Within r2SCAN+rVV10, the scandium oxide Sc₄O (I4₁/amd) is found to have an intermediate-to-maximum principal plasma frequency ratio of 1, an integrated solar absorptance A_sol of an optically flat surface of 46 %, a visible light transmittance of a film 10 nm thick of 38 %, a −ε_1/ε_2 at 633 nm of 0.27, a reflectance at 633 nm of 52 % and a reflectance contrast between polarisations at 633 nm of 2 points.
HfVO4 (P2/c) was studied in r2SCANh, where its formation energy from the elements equals -3.26 eV atom⁻¹.
Within hybrid DFT (HSE06), vanadium(II) oxide (Pmmn) is found to have a calculated band gap of 3.32 eV.
SrMnF6 (R-3) was studied in r2SCAN+U (remark: the magnetic order is undecided), where its maximum local magnetic moment equals 2.50 μB, its saturation magnetization equals 0.30 T and its energetic preference for ferromagnetism over the lowest-lying alternative ordering equals 0.0 meV per magnetic atom.